Task: estimate the DFT-PBEsol result for tetragonal CaZn2Ge2 in P4/nmm, #129.
Answer: unit cell dimension a 4.224 angstrom, c lattice constant 10.54 angstrom, ρ 5.580 g/cm³, mean nearest-neighbor separation 2.625 angstrom and min. internuclear distance 2.404 angstrom

Q: What does DFT (LDA) give for a neutral P vacancy (VP) (next to 2 Mo and 4 Ta) in orthorhombic TaWMoP3 in Amm2, #38 (periodic cell with 30 atoms)?
A: The electronic DOS in a window of about ±0.4 eV centered on the Fermi energy is 0.455 states/eV per atom.

Task: estimate the revPBE+D3(BJ) result for a substitutional Au impurity at the Zn site (AuZn) in orthorhombic MgZnGeO4 in Imma, #74 (on 1 of 4 sublattice sites) (remark: doubtful: it includes the strain energy of another functional's geometry).
Answer: energy of substitution 4.94 eV

Task: estimate the MACE-MPA-0 (machine-learned potential) result for a neutral Mo vacancy (VMo) in trigonal TaWMoN3 in P3m1, #156 (relative to the pure elements, supercell of 24 atoms).
Answer: formation energy E_f 0.76 eV